Computed values

Calculations on AlCoIrTi in F$\bar{4}$3m, #216 with BEEF-vdW (remark: doubtful: the average over energy may be far from the value at the Fermi level itself, and can even change the other way) yield a spin polarisation near the Fermi level of 61.10 %.
Calculations on a Ga$_{3}$Rh$_{2}$RuSc$_{3}$(10$\bar{1}$0) slab in P$\bar{6}$2m, #189 (6.3 Å film) with BEEF-vdW yield a density of states within about 0.2 eV of the Fermi level of 0.636 states/eV per atom.
With r²SCAN+SOC, we obtain for a CuIr$_{4}$RuW$_{2}$(11$\bar{2}$0) slab in P3m1, #156 (5.5 Å film) (remark: doubtful: it includes the strain energy of another functional's geometry) a surface energy of 3.1 J/m².
With MGGAC, we obtain for In$_{2}$AuPd$_{8}$ in Immm, #71 a theoretical band gap of 0.0 eV.